harmonic phonons in HSE06 (as a correction to r2SCAN's) run on monoclinic ZnAs2 finished: mean phonon wavenumber at the HSE06 level = 172 1/cm, zero-point vibrational energy calculated with HSE06 = 32.0 meV/atom, HSE06-calculated lowest vibrational frequency among modes that double the unit cell (negative for an unstable mode) = 40 1/cm, highest HSE06 phonon frequency = 278 1/cm, HSE06 rms displacement of Zn along one axis at 0 K = 0.04705 Å
r²SCAN run on orthorhombic PbCd3Ho (Imma, no. 74) (remark: 4f moments left out) finished: total magnetic moment per atom = 0.00 Bohr magnetons per atom
r²SCAN run on TiW8 (I4/mmm) finished: ratio of the two largest principal plasma energies (smaller/larger) = 0.98, solar absorption efficiency of a flat surface = 38 %, daylight transmittance at a film thickness of 10 nm = 20 %, −Re(ε)/Im(ε) at a wavelength of 633 nm = 0.06, reflectance R at λ = 633 nm = 58 %, difference in %R between polarizations (λ = 633 nm) = 2 points
r²SCAN run on pyrochlore Ti2Sm2O7 (remark: 4f moments left out) finished: total magnetic moment per atom = 0.00 Bohr magnetons per atom